Calculated properties

Crystal, Symmetry, Functional, Remark, Hole conductivity effective mass (directional harmonic mean) [mₑ]
BeSeTe₃Zn₃, Pmm2, r²SCAN+rVV10, doubtful, 0.427